Computed values

Formula	Space group	Theory	Result
In$_2$SiS	R$\bar{3}$m	HSE06	calculated band-gap energy 0.0 eV
MgCaPt$_2$Al$_2$	P$\bar{3}$m1	HSE12s+SOC	density of states within about 0.2 eV of the Fermi energy 0.319 states/eV per atom